harmonic transition-state theory on r²SCAN+rVV10//rev-vdW-DF2 gives CCHCCHCHCHCO* → CCHCHCHCCHC* + O* on Rh(111) (remark: the same calculation in rev-vdW-DF2 missed its lab check on barriers; the slab's lower magnetic state isn't used) a log10 k$_f$(200 °C) in s⁻¹ of -4.2, a log10 k$_f$(300 °C) in s⁻¹ of -1.2, a log10 k$_f$(400 °C) in s⁻¹ of 1.0 and a log10 of the backward rate constant in site⁻¹ s⁻¹ at 300 °C and unit coverages of -2.9.